Calculated properties

When Ti2CO (P-3m1, No. 164) (in the unit cell of Ti2CN) is calculated with DFT-PBEsol, the D(E) averaged from about 0.4 eV below to about 0.4 eV above E_F is 0.467 states/eV per atom.
We ran DFT-PBEsol on Heusler MnIr2Al (Fm-3m, No. 225) and found that its D(E) averaged from about 0.2 eV below to about 0.2 eV above E_F is 0.603 states/eV per atom, its average Fermi velocity is 2.457 10⁵ m/s, its spin polarization near the Fermi level is 97.92 % and its highest spin magnetic moment among all atomic sites is 3.366 μB.
We ran DFT-HSE06 on BaSrAuP (F-43m) and found that its lowest ω_opt(Γ) (< 0 if imaginary) is 68.21 cm^-1.
When Hg2ZnSTe2 (Cm) is calculated with DFT-HSE06, the calculated bandgap is 0.51 eV.
When CdHgSeTe (Pm) is calculated with DFT-HSE06, the effective mass of electrons is 0.05 m0.
We ran PBEsol+DMFT on PdP2 (palladium diphosphide) (C2/c, No. 15) and found that its maximum long-time d-shell magnetic moment in the paramagnetic phase is 0.000 μB and its largest unscreened (instantaneous) d-shell local moment is 0.772 μB.
We ran MACE-MPA-0 (machine-learned potential) on LiHfNO (P-6m2, No. 187) and found that its elastic stiffness coefficient c44 is 106.3 GPa and its Hill-averaged Poisson ratio is 0.312.
When Mg6ZrO8 (Fm-3m, No. 225) is calculated with rigid-ion Morse (force field), the bulk modulus B_0 is 130 GPa.
When ZrTiNi2Ge4 (P4mm, No. 99) (under 5 GPa) is calculated with DFT-PBEsol, the lowest ω_opt(Γ) (< 0 if imaginary) is 102.9 cm^-1.
We ran DFT-r2SCAN on Ge2AlGa3O8 (P1, No. 1) and found that its maximum zone-centre vibrational frequency of the computational cell is 961.6 cm^-1 and its enthalpy of mixing ΔH_mix from the Ama2 end members GeGa2O4 and GeAl2O4 is 1.648 meV/atom.
When unstrained GeO2 (rutile, P42/mnm) is measured, the band gap is 4.68 eV. We ran r²SCAN+SOC on GeO2 (germanium dioxide) (Ima2, No. 46) (uniaxial strain ∥ [100]: -2%) and found that its calculated minimum direct band gap is 4.649 eV.
When InSiTe3 (P-31m) is calculated with rVV10 (remark: doubtful: the gap is so narrow that the bands may be crossed or inverted), the calculated minimum direct band gap is 0.499 eV.
We ran DFT-HSE06 on Ta2AlSn3 (Fmm2, No. 42) and found that its V/N is 22.0 A^3/atom.
We ran DFT-PBEsol on WMoRhCu (Pmmm) and found that its bulk modulus B_0 is 271 GPa.
We ran DFT-r2SCAN on PtAu3Al8 (Pm-3m, No. 221) and found that its V/N is 17.9 A^3/atom.
We ran PBEsol+D3(BJ) on antiperovskite Sr3SnO (Pm-3m, No. 221) and found that its V/N is 25.5 A^3/atom.